{"compound": "W2VSe4Te2", "space_group": "P3m1", "method": "PBEsol+SOC", "magnetic moment [Bohr magnetons per atom]": 0.1}
{"compound": "CrAuTe₄", "space_group": "P2/m", "method": "HSE06", "remark": "not the ground state", "magnetic moment [Bohr magnetons per atom]": 0.5}
{"compound": "chromium disulfide", "space_group": "Pa-3", "method": "LDA", "magnetic moment [Bohr magnetons per atom]": 0.7}
{"compound": "Ta2CrMn3", "space_group": "R-3m", "method": "PBEsol", "magnetic moment [Bohr magnetons per atom]": 0.4}
{"compound": "TiReS₃Se", "space_group": "P3m1", "method": "r2SCAN+D3(BJ)", "magnetic moment [Bohr magnetons per atom]": 0.1}
{"compound": "Fe₂Pd₂Al", "space_group": "R-3m", "method": "r2SCAN+rVV10", "magnetic moment [Bohr magnetons per atom]": 1.2}
{"compound": "Ba2MnZn2As2O2", "space_group": "I4/mmm", "method": "TM", "magnetic moment [Bohr magnetons per atom]": 0.5}
{"compound": "CaRuO₄", "space_group": "I4₁/a", "system": "+0.5% biaxial strain parallel to (001)", "method": "vdW-DF-cx", "magnetic moment [Bohr magnetons per atom]": 0.0}
{"compound": "VHg₂", "space_group": "I4/mmm", "method": "PBEsol", "magnetic moment [Bohr magnetons per atom]": 0.0}
{"compound": "NiAu", "space_group": "P4/nmm", "system": "external pressure of 4 GPa", "method": "LDA", "magnetic moment [Bohr magnetons per atom]": 0.2}
{"compound": "NiPtGe", "space_group": "F-43m", "system": "constrained to the PdPtGe lattice", "method": "PBEsol+SOC", "magnetic moment [Bohr magnetons per atom]": 0.0}
{"compound": "iron disilicide", "space_group": "I4/mcm", "method": "BLYP+SOC", "remark": "not the ground state", "magnetic moment [Bohr magnetons per atom]": 0.3}
{"compound": "Mn₃Pt₂", "space_group": "P4/mmm", "system": "uniaxial ε_[100] = +2%, ε⊥ = 0", "method": "r2SCAN", "remark": "not the ground state", "magnetic moment [Bohr magnetons per atom]": 2.6}
{"compound": "Ni₈Sn", "space_group": "I4/mmm", "system": "+3% (001) biaxial strain, out-of-plane dimension fixed", "method": "HSE03", "remark": "doubtful: it relaxed to a cell whose proportions differ from the given one's by over 8%", "magnetic moment [Bohr magnetons per atom]": 0.6}
{"compound": "Ce3GaO", "space_group": "Pm-3m", "method": "HSE06", "magnetic moment [Bohr magnetons per atom]": 0.6}
{"compound": "vanadium(IV) telluride", "space_group": "P-6m2", "method": "optB88-vdW+U", "magnetic moment [Bohr magnetons per atom]": 0.4}